Simulation summary

MACE-MPA-0 (machine-learned potential) gives KBaRu2O6 (Pmmm) a bulk modulus of 158 GPa.